Calculated properties

With GGA-PBEsol, we obtain for Ge2ZrSnO6 (R3m) (external pressure of 3 GPa) (remark: without LO-TO splitting) a highest optical phonon frequency at Γ of 801 cm-1.
Calculations on YAlO3 (R-3c) (ε_biax = +1.5% in the (0001) plane) with GGA-PBEsol yield a strain energy of 6.544 meV per atom and a mean in-plane stress (negative in compression) of 7.132 GPa.
Calculations on ordered Hf0.25Zr0.5Ti0.25N (C2/m) (uniaxial strain ∥ [001]: -1%) with GGA-PBEsol yield a DOS within ~0.2 eV of E_F of 0.357 states/eV per atom, a strain energy of 1.263 meV per atom and a longitudinal stress in uniaxial tension (+) or compression (−) of -3.627 GPa.
Calculations on YSc3Al2N6 (C2) with GGA-PBE yield an electron effective mass m* of 0.32 m0.
Calculations on Sc3BBi (Pm-3m) with GGA-PBEsol yield an E_form of -0.62 eV atom⁻¹.
With PET-OMat-S (machine-learned potential), we obtain for VZrRuN3 (P-6) (remark: without LO-TO splitting) a highest optical phonon frequency at Γ of 616 cm-1.
With WC, we obtain for RbLiMgF4 (P4/mmm) (external pressure of 8 GPa) an electron effective mass m* of 0.57 m0.
Calculations on ordered Sn0.5Ge0.5Se (Pmc2_1) with HSE06@PBE yield a computed band gap E_g of 0.99 eV.
With MACE-MPA-0+D3(BJ) (machine-learned potential), we obtain for trigonal Se (ε_biax = +3% in the (0001) plane) a lowest q = 0 optical phonon frequency ν_opt (minus sign if imaginary) of 76.65 cm-1.
With mBJ, we obtain for AgHgBiS3 (Cc) a directionally averaged hole effective mass (harmonic mean) of 1.039 m0.
Calculations on TlScSSe (R3m) with SevenNet-l3i5 (machine-learned potential) yield an elastic constant C44 of 20.87 GPa, a Poisson's ratio from the Hill-averaged bulk and shear moduli of 0.278, a polycrystalline longitudinal sound velocity of 3.500 km/s, a polycrystalline transverse sound velocity of 1.942 km/s and a Debye temperature (elastic) of 219.9 K.
With PBE+U, we obtain for Eu2YGe3Si2 (Fdd2) an a-axis length of 6.044 Å, a b lattice parameter of 18.06 Å and a c lattice constant of 13.84 Å.
Calculations on ordered Ga0.5Al0.5Sb (P3m1) (ε_biax = -1% in the (11-20) plane) with GGA-PBEsol yield a (11-20) out-of-plane strain of 0.671 %.
With GGA-PBE, we obtain for Cu6SeS5 (P3m1) an E_form of -0.19 eV atom⁻¹.
Calculations on ordered Ga0.5Al0.5P0.5Sb0.5 (I2_12_12_1) (applied [100]–[001] shear of +3.6%) with SevenNet-0+D3(BJ) (machine-learned potential) yield a strain energy of 2.474 meV per atom and a τ_shear of 0.911 GPa.
Calculations on galena (PbS) (Fm-3m) (+1.5% uniaxial strain along [110]) with GGA-PBE yield a strain energy of 1.134 meV per atom and a longitudinal stress in uniaxial tension (+) or compression (−) of 0.923 GPa.